We ran ωB97M-V//ωB97X-D3(BJ) on the gas-phase dissociative ionization e⁻ + IrCp(PH3) → Ir(PH3)⁺ + Cp + 2 e⁻ (remark: not checked against measurements) and found that its thermochemical onset at 0 K is 10.50 eV.
We ran PBEsol on HSE06 geometries on Hf-site Ge in ordered Hf0.5Zr0.5O2 (Pc) (polar orthorhombic phase, Hf and Zr in alternate (001) planes, charge -1, spin 1/2, about C1 symmetry, nucleus: Zr with 7 O at 2.06 to 2.29 Å, 3.45 Å from the atom with the most spin) (remark: this charge is never the stable one) and found that its ∫(ρ↑ − ρ↓) dV over the atom's Voronoi cell is 0.005 electrons.
We ran PBEsol + Landauer transport on Al at the Σ5 (001) twist grain boundary in fcc Cu (substituting for Cu, 1.56 solute atoms per nm²) (remark: the same calculation in r2SCAN missed its lab check on pure metals' clean boundaries; may not be converged) and found that its solute-induced increase in specific grain boundary resistance is 0.008 fΩ m², its areal resistance is 0.168 fΩ m², its average electron reflection coefficient is 15.7 % and its Landauer conductance per unit area is 0.9353 ×10¹⁵ S/m².
We ran transition-state theory on rev-vdW-DF2//r²SCAN+rVV10 on tris(acetylacetonato)ruthenium adsorbed on a full inhibitor layer of acetic acid (bound by AcOH + OH* → C2H3O2* + H2O; 0.7 per nm²) on methylated amorphous SiO2 with 2.8 Si-CH3/nm² and 1.4 OH/nm² (model of SiOCH) (slab cell with a surface area of 1.45 nm²) (remark: not checked against measurements; crowded by its periodic images; one patch of a glass that a learned potential made; the slab may have a lower form; with estimated vibrations) and found that its Arrhenius parameter Ea of molecular desorption at 250 °C is 0.86 eV, its log10 k_des (k_des in s⁻¹) for desorption of the intact molecule at 150 °C is 9.0, its log10 k_des (k_des in s⁻¹) for desorption of the intact molecule at 250 °C is 11.0 and its log10 k_des (k_des in s⁻¹) for desorption of the intact molecule at 350 °C is 12.3.